At the WC level, SnHfSrBaO6 (P4/nmm) (remark: doubtful: it includes the strain energy of another functional's geometry) shows a total-energy difference E − E(ordered F-43m) of 12.12 meV atom⁻¹.